gas-phase reaction TaCl4(NHiPr) → TaHCl4 + HN=CMe2; transition-state theory on CCSD(T)//PBE0-D3(BJ) (remark: not checked against measurements; the saddle lies below the separated products); log10 of the high-pressure rate constant in s⁻¹ (200 °C) -4.9; log10 of the high-pressure rate constant in s⁻¹ (300 °C) -1.8; log10 of the high-pressure rate constant in s⁻¹ (400 °C) 0.4
amorphous InGaZnO4 (cooled at 3 K/ps), In atom (bonded to 5 O; 2.86 Å from the defect) at interstitial H (charge -1; as H on metal; nearest metals Zn at 1.6 Å, Zn at 1.7 Å, Ga at 2.7 Å, In at 2.9 Å and In at 3.3 Å); DFT (r2SCAN) (remark: such values missed their lab check, which had only other elements; a learned potential made the glass; usually not the lowest form at this charge); quadrupole coupling C_Q of ¹¹⁵In 305 MHz; field-gradient asymmetry η 0.76
Y-doped, O-deficient tetragonal HfO2 (P42/nmc) with Y on 6.25% of cation sites and compensating vacancies on 1.56% of O sites, stress-free, one quasi-random Hf30Y2O63 cell; r²SCAN+rVV10 (remark: this method missed its lab check; linear only in small fields; functionals disagree widely); mean static permittivity (at fixed strain) 58.6; lowest principal static permittivity (at fixed strain) 20.0; middle principal static permittivity (at fixed strain) 73.6; highest principal static permittivity (at fixed strain) 82.2
RhSi [Pnma], N_i diffusion, in the fastest direction, along [010], under 1 bar of N2, as if the solution stayed dilute and no compound formed; RPBE + harmonic transition-state theory on rescaled r²SCAN geometries and vibrations (remark: not checked against measurements); log10 of the permeability in atoms/(m s) (100 °C) -25.5; log10 of the permeability in atoms/(m s) (400 °C) -6.3; log10 of the permeability in atoms/(m s) (800 °C) 2.7